Computed values

Calculations on an isolated pair of neutral Mn and Rh atoms (lowest electronic state found, spin-unrestricted) with scalar-relativistic r2SCAN yield an expectation value of S² (0.6 Å apart) of 2.02, an expectation value of S² (0.7 Å apart) of 6.03, an expectation value of S² (0.8 Å apart) of 6.06, an expectation value of S² (0.9 Å apart) of 6.09, an expectation value of S² (1 Å apart) of 2.19 and an expectation value of S² (1.1 Å apart) of 2.01.
With HSE06 on r2SCAN geometries, we obtain for an O atom (bonded to 1 In, 1 Ga and 1 Zn; 2.89 Å from the defect) at interstitial H (charge +1; as a hydroxyl; nearest metals Ga at 2.4 Å, In at 2.5 Å, Ga at 2.7 Å, Ga at 2.8 Å and In at 3.2 Å) in amorphous In-Ga-Zn oxide (In:Ga:Zn = 2:2:1) (remark: such values missed their lab check; a learned potential made the glass; the sign means little, as η is near 1) a quadrupole coupling C_Q of ¹⁷O of 4.83 MHz.
With PBEsol, we obtain for the Si adatom on the FeB-type TiSi(100) surface with Si termination (ideal cut, lowest-energy termination) (remark: not checked against measurements; uses lower magnetic states in which it wasn't relaxed; this ideal face wouldn't be stable in equilibrium) an effective formation energy (against the bulk, stoichiometric crystal at 300 °C) of -0.26 eV.
Calculations on the aqueous ligand substitution [TiF3(H2O)3] + F⁻ → [TiF4(H2O)2]⁻ + H2O with ωB97M-V/SMD//B3LYP-D4 with 12 explicit outer waters (remark: this method missed its lab check; the method's mean absolute error on like measurements is 1.8 log units) yield a log10 of the binding constant at 25 °C of 3.3 and a standard Gibbs energy of reaction at 25 °C of -18.8 kJ/mol.
Calculations on substitutional Al_Ti in the a-SiO2-based stack between TiN(001) electrodes, O excess 1.7 nm⁻² (in the electrode's outer plane at interface 1, at a site bonded to 5 N, 8.6×10¹³ per cm²) with LAK (remark: one site in one model) yield a Bader charge of the Al atom of 2.52 e.
Calculations on C at O's lattice site in an m-ZrO2(010) stack between TiN(001) electrodes, excess O 5.5 nm⁻² (0.8 Å from the electrode's outer plane at interface 1, at a site bonded to 1 Ti + 2 Zr, 9.2×10¹³ per cm²) with r²SCAN (remark: one site in one model; the defect moves or rebonds away from this site; includes another atom's leaving its site; includes a wider rearrangement of the stack; only its sign was checked against measurements) yield a shift of the electron barrier (positive if the effective work function rises) of 0.16 eV.
With r²SCAN, we obtain for a Zn atom (bonded to 4 O; 3.65 Å from the defect) at an O vacancy (charge +2; the missing O was bonded to 3 In; nearest metals In at 2.1 Å, In at 2.3 Å, In at 2.9 Å, Zn at 2.9 Å and Zn at 3.1 Å) in non-crystalline In-Zn oxide of metal composition In:Zn = 1:5 (remark: not checked against measurements; a learned potential made the glass; includes a lasting rearrangement of the glass; without the cell's charged background, about 0.2 eV higher per unit of positive charge; with the core hole its sign may differ) an initial-state Zn 1s binding-energy shift (relative to its element's mean in the defect-free film) of 0.19 eV and an initial-state Zn 1s binding-energy shift (relative to the same atom without the defect) of 0.23 eV.
With HSE06 on r2SCAN+rVV10 geometries, we obtain for rocksalt Al0.83Sc0.17N with O on 12.5% of the anion sites and compensating vacancies on 4.17% of the cation sites (stress-free, one quasi-random Al38Sc8N42O6 cell) (remark: this method missed its lab check) a computed band gap (counting any defect levels) of 3.70 eV.
With LAK on r2SCAN geometries, we obtain for a Zn atom (bonded to 4 O at 1.91 to 2.06 Å) in amorphous 5:1:6 indium-gallium-zinc oxide (defect-free, quenched sample 3) (remark: such values missed their lab check; a learned potential made the glass) a quadrupole coupling C_Q of ⁶⁷Zn of 33.5 MHz.
With PBEsol (partly with r2SCAN force constants) + T-matrix and Boltzmann transport, we obtain for Sb on In's site in zinc-blende InP (F-43m) (neutral, 1e20 defects/cm³, 300 K, relaxation-time approximation) (remark: the same calculation in r2SCAN missed its lab check; from a small supercell, whose images affect the defect strongly; the force constants are rough) a phonon frequency (below which 50% of the heat is carried) of 1.7 THz and a phonon mean free path (below which 50% of the heat is carried) of 130 nm.
Calculations on the gas-phase abstraction NbCl5 + CH3 → NbCl4 + CH3Cl with ωB97M-V//ωB97X-D3(BJ) (remark: this method missed its lab check on transition metals' reaction enthalpies) yield a reaction enthalpy at 298 K of -91.2 kJ/mol, a Gibbs energy of reaction at 100 °C and 1 bar of -100.0 kJ/mol, a Gibbs energy of reaction at 200 °C and 1 bar of -101.5 kJ/mol, a Gibbs energy of reaction at 300 °C and 1 bar of -102.7 kJ/mol and a Gibbs energy of reaction at 400 °C and 1 bar of -103.6 kJ/mol.
With r²SCAN, we obtain for the 12 non-hydroxyl O atoms (those within 4 Å of the defect) at interstitial H (charge +1; as a hydroxyl; nearest metals Zn at 2.4 Å, Zn at 2.4 Å, In at 2.7 Å, In at 2.7 Å and In at 2.7 Å) in InGaZnO4 (amorphous, low density, 5.24 g/cm³) (remark: not checked against measurements; a learned potential made the glass; without the cell's charged background, about 0.2 eV higher per unit of positive charge) a mean initial-state O 1s binding-energy shift (relative to the same atoms without the defect) of 0.12 eV.